Computed values

At the HSE06 level, Bi₃Al₃Cd₃SeS₂ [Cm] shows a computed band gap of 0.25 eV.